[PBEsol] As1 Ga1 In3 P1 Sb2 (space group Cm, monoclinic): calculated energy band gap = 0.00 eV
[HSE03] B2 N1 P1 (space group P-4m2, tetragonal), ε_[001] = +1%, uniaxial: calculated energy band gap = 1.19 eV
[GW (G0W0@r2SCAN)] S1 Zn1 (space group P6222, hexagonal): calculated energy band gap = 2.63 eV; vs experiment: S1 Zn1 (phase not stated): band gap 3.68 eV (300 K)
[WC] Ga1 Sb1, +3% (110) biaxial strain, out-of-plane dimension fixed: calculated energy band gap = 0.00 eV; vs experiment: unstrained Ga1 Sb1 (sphalerite, F-43m): band gap 0.7 eV
[TASK] stannite Ag2CdGeSe4 (space group I-42m): calculated energy band gap = 0.87 eV
[r2SCAN] Li1 N1 O2 (space group Imm2, orthorhombic): calculated energy band gap = 2.42 eV
[DD-RSH-CAM] Al1 N2 Sc1 (space group Pmmn, orthorhombic), +3% uniaxial deformation along [100], cell otherwise fixed: calculated energy band gap = 2.38 eV
[BLYP] Br6 Pb1 Sr1 Tl2 (space group R3, rhombohedral): calculated energy band gap = 3.37 eV